DFT results

GeSi11 (space group Pmm2), +3% uniaxial strain along [010] / PBEsol / maximum first-shell bond length around germanium: 2.430 Å / mean transverse normal strain: -0.677 %
monoclinic Cu2H2OS (space group No. 6) / PET-OMat-S+D3(BJ) (machine-learned potential) (remark: doubtful: it relaxed to a cell whose proportions differ from the given one's by over 8%) / cell volume per atom: 10.7 Å³/atom
GeHfO4 (space group P-3m1), at 2 GPa / PBE (remark: doubtful) / unit cell dimension a: 5.853 Å / average nearest-neighbour interatomic distance: 1.821 Å
IrCu3 (space group Fm-3m), on the lattice of CoCu3 / PBE / lowest optical phonon frequency at Γ (imaginary shown as negative): 170.5 1/cm